Formula, Case, Theory, Remark, Harmonic wavenumber [1/cm]
hydroxylated (101) face of α-cristobalite SiO₂ with 4.9 OH nm⁻² present as single silanols, "band of the O-H stretch of weakly hydrogen-bonded OH bonded to La and Si (mixed with the O-H stretch of weakly hydrogen-bonded OH bonded to Si; one mode per cell) at the reacting site after the step La-O-H* + Hf(NMe2)4 → La-O-Hf(NMe2)3* + HNMe2 (earlier: LaCp3 binds at O-H and loses Cp as CpH, then H2O replaces the grafted group's Cp with OH, releasing CpH (twice)), 1.6 nm² per periodic cell", rev-vdW-DF2, "such values missed their lab check in r2SCAN+rVV10; other bonds also changed, which the equation doesn't show; the product may have lower forms", 3522